crystal & system & method & remark & result \\
\hline
the first transition state in the aqueous cleavage of the Si-Si bond of SiH3-SiH3 (a cluster model of silicon) by OH⁻ & 6 further explicit waters, etchant at 1 mol/L, associative path; at this point: Si-O forms and H transfer & B3LYP-D4/C-PCM & - & Si–Si distance to the leaving group 2.342 Å; imaginary frequency magnitude 106 cm^-1; interatomic distance r(Si-O) for the developing bond 2.273 Å; angle of the bond being formed to the leaving-group bond 82 ° \\
excess helium atom in a-WSi$_{2}$ & averaged over cells & r2SCAN & not checked against measurements; a most stable site has a host atom moved to another place, and a lower one may have been missed; a learned potential made the glass & zero-point correction to the solution energy at the most stable site (from He gas) 0.08 eV; zero-point correction to the activation energy of diffusion 0.00 eV \\
slab of Si$_{0.5}$Ge$_{0.5}$(100)-(2×1) with one Cl at each end of every surface dimer & one impact of a neutral 50 eV Ar atom, at 75° polar incidence onto a 0 K slab, trajectory passing 1.96 Å from Cl 2.0 Å over the top and 1.78 Å from Cl 1.9 Å over the top, depths measured from the host's highest atom, positive downward, negative above & r²SCAN molecular dynamics & one trajectory, not a mean & depth of the impinging particle after 25.9 fs of simulation time -4.47 Å; depth of the impinging particle after 30.1 fs of simulation time -4.30 Å; depth of the impinging particle after 39.4 fs of simulation time -3.98 Å; depth of the impinging particle after 51.4 fs of simulation time -3.76 Å; depth of the impinging particle after 81.6 fs of simulation time -3.74 Å; depth of the impinging particle after 112 fs of simulation time -4.37 Å \\
one H2O molecule on free-standing monolayer h-BN with a 13-atom hole (the three rings about one B) whose 9 rim atoms each carry one H & - & RPBE-D3(0) on r²SCAN+rVV10 geometries & r2SCAN+rVV10 missed its lab check on the few such cases measured; partly strain, at r2SCAN+rVV10's lattice constant; only a gas that has settled in a well meets a barrier & energy at the top of the permeation barrier, measured from the gas-phase level -0.30 eV \\
reaction TiCpCl3(g) + 7/2 SiH3N(CH3)2(g) → TiSi2(s) + 7/2 CH3NCH2(g) + 3/2 SiCl2(g) + 5/2 C2H2(g) + 7 H2(g) & - & ωB97M(2) with measured sublimation enthalpies and rev-vdW-DF2's formation energy of the solid & the same calculation in ωB97M-V missed its lab check & Δ$_{r}$H(298 K) 12.01 eV \\
a-In-Ga-O (cation ratio In:Ga = 1:5) & In atom (with a share of the trapped electrons; neighbours O at 2.24, 2.25, 2.27 and 2.28 Å; nearest metal In at 2.95 Å; 5.06 Å from the defect) at interstitial H (charge -1; as a hydroxyl; nearest metals Ga at 2.4 Å, Ga at 2.7 Å, In at 2.7 Å, Ga at 2.8 Å and In at 3.2 Å) & HSE06 on r²SCAN geometries & such values missed their lab check, which had only other elements; a learned potential made the glass; it may ionize in a larger cell; metals trap two of the electrons, and in HSE06 such forms are almost never as stable as charge +1 & QCC C_Q for In-115 349 MHz; electric field gradient asymmetry parameter 0.68 \\
outward N diffusion at NiAl(100) (Al-terminated) & nitrogen at 1.5 atoms per nm², moving from its lowest energy minimum at depths of 2.15 to 4.3 Å to its lowest at depths up to 2.15 Å & r²SCAN+rVV10 on rescaled rev-vdW-DF2 geometries & not checked against measurements; run without spin, though it may be magnetic & effective barrier for the overall process, ZPE not included 0.45 eV \\
a-In–Ga–Zn–O with cation ratio In:Ga:Zn = 3:1:2 & O atom (neighbours Zn at 2.04 Å (which has 5 O), In at 2.06 Å (6 O), In at 2.13 Å (6 O), Ga at 2.25 Å (5 O)), pristine, quenched model 7, 1 eV broadening, energies calibrated against the measured ZnO peak & r²SCAN with half a core hole & such values missed their lab check; a learned potential made the glass & O K-edge absorption onset at a cross section of 0.25 Mb 531.10 eV; centroid energy of the O K-edge absorption spectrum between 528 and 548 eV 538.77 eV; location of the 1st of 4 maxima in the O K-edge absorption cross-section 532.4 eV; O K-edge absorption peak energy (2nd of 4 peaks) 534.4 eV; oxygen K-edge NEXAFS peak position (3rd peak out of 4) 538.1 eV; O K-edge XANES peak energy (peak 4 of 4) 542.3 eV \\
unsupported (111) nanosheet comprising 10 cationic layers of orthorhombic Pca21-Hf$_{0.5}$Zr$_{0.5}$O$_{2}$ & polar c axis, layer-by-layer Hf/Zr ordering, OH⁻ and H⁺ adsorbed on the positive and negative faces respectively, each at 1 per 45 Å² & r²SCAN+rVV10 & not checked against measurements & mean bond distance to the cations for 2-coordinate OH on the negatively polarised face 2.20 Å; average QTAIM charge of OH with 2 cation neighbors at the surface with negative polarization charge -0.71 e \\
a-In-Zn-O (cation ratio In:Zn = 1:2) & O atom (bonded to 2 In and 2 Zn; 3.80 Å from the defect) at interstitial H (charge +1; as a hydroxyl; nearest metals Zn at 2.5 Å, In at 2.6 Å, Zn at 2.6 Å, Zn at 2.6 Å and In at 3.0 Å) & LAK on r²SCAN geometries & such values missed their lab check; a learned potential made the glass; includes a lasting rearrangement of the glass & ¹⁷O quadrupole coupling constant (C_Q) -2.11 MHz \\
rock salt magnesia & substitutional Na on the Mg site, charge 0, spin 1/2, about Cs symmetry, nucleus: O with 5 Mg at 2.13 to 2.17 Å and 1 Na at 2.23 Å, with the most spin & DD-PBE0 on HSE06 geometries & HSE06, which gave the structure, may spread the hole too far; its structure isn't quite that of the measured centre & ¹⁷O isotropic hyperfine coupling constant -39.4 MHz; uniaxial hyperfine constant b of the oxygen-17 nucleus (A∥ = a + 2b) -109 MHz; ¹⁷O nuclear quadrupole coupling e²Qq/h -14.0 MHz; spin density integrated over the atom's Voronoi cell 0.719 electrons \\
an O vacancy near the interface of amorphous La2O3 on amorphous HfO2 & 1.2 Å into the amorphous HfO2 from interface 2, at a site bonded to 3 Hf + 1 La & HSE06 & one site in one model; the glass itself may hold the carrier; a lower structure may be missing; this method missed its lab check; includes rebonding & configuration-coordinate difference ΔQ between the +2 and 0 charge states 22.4 amu^½ Å \\